{"formula": "Al₃Sc", "sg": "Pm-3m", "case": "interstitial C diffusion, at the highest-energy saddle point for 3D diffusion, C coordinated by 3 Al and 2 Sc", "xc": "DFT-r2SCAN", "remark": "rough, from a coarse k-mesh", "defect relaxation volume [Å^3]": 12.8}
{"formula": "cubic In₂O₃", "case": "Fe incorporated on the In sublattice (Fe_In), ground-state configuration in each charge state", "xc": "DD-r2SCAN", "remark": "not checked against measurements", "relaxation volume ΔV_rel of the +1 charge state, Fermi energy at the valence band edge [Å^3]": -7.5, "relaxation volume (charge state +1, electron reservoir at the CBM) [Å^3]": -1.8}
{"formula": "Rh2Si", "sg": "Pnma", "case": "interstitial Rh, Rh-Rh dumbbell on Rh's site, oriented about ⟨010⟩", "xc": "DFT-r2SCAN", "ΔV_rel, 96-site supercell [Å^3]": 21.7, "Bader net charge of the rhodium interstitial [e]": -0.79}
{"formula": "Hf", "sg": "P63/mmc", "case": "interstitial N, most stable site, N next to 6 Hf", "xc": "DFT-r2SCAN", "remark": "rough, from a coarse k-mesh", "defect relaxation volume [Å^3]": 4.0}
{"formula": "cubic Sc₂O₃", "case": "H–H defect pair (Hᵢ–Hᵢ), ground-state configuration in each charge state", "xc": "DFT-HSE06", "remark": "the pair may not be bound; not checked against measurements", "relaxation volume ΔV_rel of the +2 charge state, Fermi energy at the valence band edge [Å^3]": 5.8, "relaxation volume (charge state +2, electron reservoir at the CBM) [Å^3]": 8.4, "lowest (most negative or least positive) strain derivative of the formation energy among defect orientations, (001) biaxial tension, charge state +2, Fermi level at the valence band maximum [meV/%]": -112, "max. slope of formation energy vs. (001) biaxial tensile strain across orientational variants of the defect, q = +2, EF = VBM [meV/%]": -53, "strain derivative of the defect formation energy for uniaxial stress along [110] (tensile strain positive), charge state +2, EF at the VBM, minimum over defect orientations [meV/%]": -59, "formation energy change per unit tensile strain under [110] uniaxial stress, highest value over orientations, q = +2, EF at the valence band maximum [meV/%]": -18}
{"formula": "GaN", "case": "W at an interstitial site (Wᵢ), ground-state configuration in each charge state", "xc": "DFT-r2SCAN", "remark": "not checked against measurements", "relaxation volume ΔV_rel of the +4 charge state, Fermi energy at the valence band edge [Å^3]": 23.8, "relaxation volume (charge state +4, electron reservoir at the CBM) [Å^3]": 46.6, "change in formation energy per unit tensile biaxial strain in the (001) plane for charge state +4 with the Fermi level at the valence band maximum [meV/%]": -611, "strain derivative of the defect formation energy for uniaxial stress along [100] (tensile strain positive), charge state +4, EF at the VBM, minimum over defect orientations [meV/%]": -217, "formation energy change per unit tensile strain under [100] uniaxial stress, highest value over orientations, q = +4, EF at the valence band maximum [meV/%]": -201}
{"formula": "C16 CuAl₂", "case": "Ni incorporated on the Cu sublattice (Ni_Cu)", "xc": "DFT-r2SCAN", "remark": "not checked against measurements", "defect relaxation volume [Å^3]": -2.8, "rate of change of formation energy with (001) in-plane biaxial tensile strain [meV/%]": 19, "∂E_form/∂ε for [100] uniaxial loading with free lateral relaxation, tensile strain positive [meV/%]": 6}
{"formula": "LiAl", "sg": "Fd-3m", "case": "Li self-interstitial (Liᵢ)", "xc": "DFT-r2SCAN", "remark": "a host atom left its site as it relaxed; another form has nearly the same energy", "ΔV_rel, 256-site supercell [Å^3]": 17.8, "separation between the defect atom and its nearest Li neighbour [Å]": 2.10, "Bader charge of the Li defect atom [e]": 0.79}
{"formula": "Si", "sg": "Fd-3m", "case": "Se_Si at the (111) CTB, charge state 0", "xc": "r2SCAN (VASP)", "relaxation volume far from the fault [Å^3]": 4.3}
{"formula": "anatase (TiO₂)", "case": "vacancy–Mg defect pair (V_O–Mg_Ti), ground-state configuration in each charge state", "xc": "DD-r2SCAN", "remark": "not checked against measurements", "relaxation volume ΔV_rel of the 0 charge state [Å^3]": 4.5, "dE_f/dε for biaxial strain in the (001) plane, tension positive, q = 0 [meV/%]": -49, "strain sensitivity of the defect formation energy under [100] uniaxial tensile stress, signed minimum over orientations (q = 0) [meV/%]": -58, "rate of change of the formation energy with uniaxial-stress tensile strain along [100], q = 0, highest value over orientations [meV/%]": 19}
{"formula": "4H-SiC", "case": "Al incorporated on the C sublattice (Al_C), ground-state configuration in each charge state", "xc": "DD-r2SCAN", "remark": "the same atoms are lower as another defect; not checked against measurements", "relaxation volume ΔV_rel of the 0 charge state [Å^3]": 18.5, "dE_f/dε for biaxial strain in the (001) plane, tension positive, q = 0 [meV/%]": -436, "strain sensitivity of the defect formation energy under [100] uniaxial tensile stress, signed minimum over orientations (q = 0) [meV/%]": -231, "rate of change of the formation energy with uniaxial-stress tensile strain along [100], q = 0, highest value over orientations [meV/%]": -145}
{"formula": "InGaZnO₄", "sg": "P2/m", "case": "N–N defect pair (N_O–N_O), ordered cation arrangement, most stable geometry at each charge q", "xc": "DD-r2SCAN", "remark": "not checked against measurements", "relaxation volume ΔV_rel of the +1 charge state, Fermi energy at the valence band edge [Å^3]": 4.3, "relaxation volume (charge state +1, electron reservoir at the CBM) [Å^3]": 8.0}
{"formula": "tetragonal rutile SnO₂", "case": "In incorporated on the Sn sublattice (In_Sn), ground-state configuration in each charge state", "xc": "HSEsol", "remark": "not checked against measurements", "relaxation volume ΔV_rel of the -1 charge state, Fermi energy at the valence band edge [Å^3]": 4.6, "relaxation volume (charge state -1, electron reservoir at the CBM) [Å^3]": -3.9, "change in formation energy per unit tensile biaxial strain in the (001) plane for charge state -1 with the Fermi level at the valence band maximum [meV/%]": -74, "∂E_form/∂ε for [100] uniaxial loading with free lateral relaxation, tensile strain positive, charge -1, Fermi energy at the VBM [meV/%]": -15}
{"formula": "corundum (Al₂O₃)", "case": "vacancy–Cl defect pair (V_O–Cl_O), in the energetically most favorable arrangement on its migration route", "xc": "DFT-HSE06", "remark": "a rival form or path lies close; the pair may not be bound; not checked against measurements", "relaxation volume ΔV_rel of the +3 charge state, Fermi energy at the valence band edge [Å^3]": 17.7, "relaxation volume (charge state +3, electron reservoir at the CBM) [Å^3]": 42.3}
{"formula": "Ru", "sg": "Fm-3m", "case": "Y_Ru at the (111) intrinsic stacking fault", "xc": "r2SCAN (VASP)", "relaxation volume far from the fault [Å^3]": 11.9}
{"formula": "HfO2", "sg": "Pca21", "case": "Zr on Hf's site, in its lowest form at each charge", "xc": "DFT-r2SCAN", "remark": "not checked against measurements", "relaxation volume ΔV_rel of the -1 charge state, Fermi energy at the valence band edge [Å^3]": 3.7, "relaxation volume (charge state -1, electron reservoir at the CBM) [Å^3]": 1.9}
{"formula": "zinc-blende SiGe", "sg": "F-43m", "case": "Cr on Si's site, an ordered alloy, in its lowest form at each charge", "xc": "DD-r2SCAN", "remark": "not checked against measurements", "relaxation volume ΔV_rel of the 0 charge state [Å^3]": 4.7, "dE_f/dε for biaxial strain in the (001) plane, tension positive, q = 0 [meV/%]": -33, "slope of defect formation energy vs. axial tensile strain, uniaxial stress in the [110] direction, q = 0 [meV/%]": -16}
{"formula": "Mo", "sg": "Im-3m", "case": "V_Mo at the coherent (112) twin interface", "xc": "DFT-r2SCAN", "relaxation volume far from the fault [Å^3]": -5.8}
{"formula": "AlN", "case": "H–Li defect pair (Hᵢ–Li_Al), ground-state configuration in each charge state", "xc": "DD-r2SCAN", "remark": "the spin is unsure; not checked against measurements", "relaxation volume ΔV_rel of the +1 charge state, Fermi energy at the valence band edge [Å^3]": 6.6, "relaxation volume (charge state +1, electron reservoir at the CBM) [Å^3]": 13.6, "change in formation energy per unit tensile biaxial strain in the (001) plane for charge state +1 with the Fermi level at the valence band maximum [meV/%]": -21, "strain derivative of the defect formation energy for uniaxial stress along [100] (tensile strain positive), charge state +1, EF at the VBM, minimum over defect orientations [meV/%]": -9, "formation energy change per unit tensile strain under [100] uniaxial stress, highest value over orientations, q = +1, EF at the valence band maximum [meV/%]": -7}
{"formula": "beta-Ga₂O₃", "case": "vacancy–Hf defect pair (V_Ga–Hf_Ga), in the energetically most favorable arrangement on its migration route", "xc": "DFT-r2SCAN", "remark": "depends on the cell's size; not checked against measurements", "relaxation volume ΔV_rel of the -2 charge state, Fermi energy at the valence band edge [Å^3]": 8.8, "relaxation volume (charge state -2, electron reservoir at the CBM) [Å^3]": -5.6}
{"formula": "B20 CoSi", "sg": "P2₁3", "case": "Ga incorporated on the Si sublattice (Ga_Si)", "xc": "RPBE", "remark": "not checked against measurements", "defect relaxation volume [Å^3]": 3.6, "rate of change of formation energy with (001) in-plane biaxial tensile strain [meV/%]": -56, "∂E_form/∂ε for [100] uniaxial loading with free lateral relaxation, tensile strain positive [meV/%]": -20}
{"formula": "Rh", "sg": "Fm-3m", "case": "V_Rh at the coherent (111) twin interface", "xc": "DFT-r2SCAN", "relaxation volume far from the fault [Å^3]": -5.0}
{"formula": "Al", "sg": "Fm-3m", "case": "Sb on Al's site at the coherent twin boundary on (111)", "xc": "r2SCAN (VASP)", "relaxation volume far from the fault [Å^3]": 12.1}
{"formula": "ordered Hf₀.₅Zr₀.₅O₂", "sg": "Pc", "case": "Mn incorporated on the Hf sublattice (Mn_Hf), alloy with ordered site occupancies, energetically preferred defect structure taken separately for each charge", "xc": "DFT-r2SCAN", "remark": "not checked against measurements", "relaxation volume ΔV_rel of the 0 charge state [Å^3]": -3.0}
{"formula": "InP", "case": "vacancy–O defect pair (V_In–O_P), ground-state configuration in each charge state", "xc": "DFT-HSE06", "relaxation volume ΔV_rel of the -2 charge state, Fermi energy at the valence band edge [Å^3]": -32.4, "relaxation volume (charge state -2, electron reservoir at the CBM) [Å^3]": -60.8, "change in formation energy per unit tensile biaxial strain in the (001) plane for charge state -2 with the Fermi level at the valence band maximum [meV/%]": 130, "strain derivative of the defect formation energy for uniaxial stress along [110] (tensile strain positive), charge state -2, EF at the VBM, minimum over defect orientations [meV/%]": 40, "formation energy change per unit tensile strain under [110] uniaxial stress, highest value over orientations, q = -2, EF at the valence band maximum [meV/%]": 89}
{"formula": "bcc Ta", "case": "vanadium at a substitutional site", "xc": "DFT-PBEsol", "remark": "this method missed its lab check", "defect relaxation volume [Å^3]": -4.2, "rate of change of formation energy with (110) in-plane biaxial tensile strain [meV/%]": 52, "∂E_form/∂ε for [100] uniaxial loading with free lateral relaxation, tensile strain positive [meV/%]": 14}
{"formula": "TiN", "case": "P incorporated on the Ti sublattice (P_Ti)", "xc": "RPBE", "remark": "not checked against measurements", "defect relaxation volume [Å^3]": -1.7, "rate of change of formation energy with (001) in-plane biaxial tensile strain [meV/%]": 42, "∂E_form/∂ε for [100] uniaxial loading with free lateral relaxation, tensile strain positive [meV/%]": 17}
{"formula": "β-Si₃N₄", "case": "O–O defect pair (O_N–O_N), ground-state configuration in each charge state", "xc": "DD-r2SCAN", "remark": "the pair may not be bound; not checked against measurements", "relaxation volume ΔV_rel of the +2 charge state, Fermi energy at the valence band edge [Å^3]": -2.3, "relaxation volume (charge state +2, electron reservoir at the CBM) [Å^3]": 2.2, "change in formation energy per unit tensile biaxial strain in the (001) plane for charge state +2 with the Fermi level at the valence band maximum [meV/%]": 70, "∂E_form/∂ε for [100] uniaxial loading with free lateral relaxation, tensile strain positive, charge +2, Fermi energy at the VBM [meV/%]": 20}
{"formula": "B2 RuAl", "case": "Ga incorporated on the Al sublattice (Ga_Al)", "xc": "RPBE", "remark": "not checked against measurements", "defect relaxation volume [Å^3]": 0.6, "rate of change of formation energy with (001) in-plane biaxial tensile strain [meV/%]": -8, "∂E_form/∂ε for [100] uniaxial loading with free lateral relaxation, tensile strain positive [meV/%]": -3}
{"formula": "GaAs", "case": "As vacancy (V_As), ground-state configuration in each charge state", "xc": "DD-r2SCAN", "relaxation volume ΔV_rel of the +3 charge state, Fermi energy at the valence band edge [Å^3]": 24.9, "relaxation volume (charge state +3, electron reservoir at the CBM) [Å^3]": 79.6, "change in formation energy per unit tensile biaxial strain in the (001) plane for charge state +3 with the Fermi level at the valence band maximum [meV/%]": -133, "∂E_form/∂ε for [110] uniaxial loading with free lateral relaxation, tensile strain positive, charge +3, Fermi energy at the VBM [meV/%]": -65}
{"formula": "Pt", "case": "Be at a substitutional site (Be_Pt)", "xc": "RPBE", "remark": "the same calculation in PBEsol missed its lab check", "defect relaxation volume [Å^3]": -5.5, "rate of change of formation energy with (111) in-plane biaxial tensile strain [meV/%]": 59, "∂E_form/∂ε for [100] uniaxial loading with free lateral relaxation, tensile strain positive [meV/%]": 13}
{"formula": "ZrSi₂", "sg": "Cmcm", "case": "P at an interstitial site (Pᵢ)", "xc": "DFT-r2SCAN", "remark": "a host atom left its site as it relaxed", "ΔV_rel, 216-site supercell [Å^3]": 15.7, "separation between the defect atom and its nearest Si neighbour [Å]": 2.35, "Bader charge of the P defect atom [e]": -1.33}